Within full matrix elements in PBEsol, on HSE06's bands, silicon phosphide (SiP) (P63/mmc) (carriers: holes) is found to have a hole mobility calculated with full matrix elements of 98 cm² V⁻¹ s⁻¹. Within Boltzmann equation in the hybrid HSE06, with Hf's mass set to 48, La2HfO5 (Pnma) (temperature: 300, mass of: Hf, mass: 48.0) is found to have a ⟨κ_l⟩ (300 K, BTE, HSE06, one element assigned a different mass) of 4.66 W m⁻¹ K⁻¹, a lattice thermal conductivity along the most conductive direction at 300 K from the Boltzmann transport equation (HSE06, atomic mass of one element changed) of 6.73 W m⁻¹ K⁻¹, a smallest principal value of the HSE06 BTE lattice thermal conductivity tensor at 300 K with the mass of one element artificially altered of 3.61 W m⁻¹ K⁻¹, a κ_L,max/κ_L,min at 300 K (HSE06 phonon BTE, mass of one element altered) of 1.87, a mean lattice thermal conductivity κ_l at 300 K from HSE06 Boltzmann transport, with all elements monoisotopic and one assigned a different mass of 4.67 W m⁻¹ K⁻¹ and a mean frequency-normalised phonon broadening at 300 K from HSE06 Boltzmann transport with one element's atomic mass artificially changed of 2.54 %. Within Meep, on r2SCAN with the gap of HSE06, 4H-indium(III) antimonide is found to have a WGP extinction ratio at 365 nm of 45.9 dB and a transmission of the wire grid at 365 nm of 61 %. Within DFT-PBEsol, YZr6NbN8 (Fm-3m) is found to have a magnetic moment of 0.00 μ_B/atom. Mg2ZnSbAs (P3m1) (temperature: 300, bands: hse06, carriers: electrons, doping: 19) was studied in r2SCAN's bands fitted to HSE06's (with spin-orbit coupling), where its HSE06 band gap of the underlying bands, including spin–orbit coupling equals 0.16 eV. W5MoTe12 (P-62m) (temperature: 900, bands: hse06, carriers: electrons, doping: 19) was studied in AMSET without the carriers' screening of phonons (r2SCAN's bands fitted to HSE06's, with spin-orbit coupling), where its n-type carrier mobility at 900 K computed with AMSET equals 83 cm² V⁻¹ s⁻¹, its electron drift mobility along the second-best axis at T = 900 K from AMSET equals 100 cm² V⁻¹ s⁻¹, its Fröhlich scattering fraction for electrons in the impurity-free crystal at 900 K equals 69 %, its inverse electron lifetime due to polar phonons in the impurity-free crystal at 900 K equals 19.5 per ps, its AMSET-calculated mobility at 900 K for an electron concentration of 10¹⁹ cm⁻³ equals 48 cm² V⁻¹ s⁻¹ and its electrical conductivity at an electron concentration of 10¹⁹ cm⁻³ and 900 K (AMSET) equals 77 S/cm. Within DFT-r2SCAN, ordered Hf0.5Zr2.5N4 (P21/m) is found to have an atomic volume of 12.4 Å^3/atom. BaY2Te3 (P-3m1) was studied in r2SCAN+rVV10, where its density ρ equals 5.89 g/cm^3, its signed distance to the hull of all other phases (positive above) equals 29 meV per atom, its crystal binding energy relative to isolated atoms equals 4.78 eV atom⁻¹ and its DOS(E_F) equals 0.46 per eV per atom.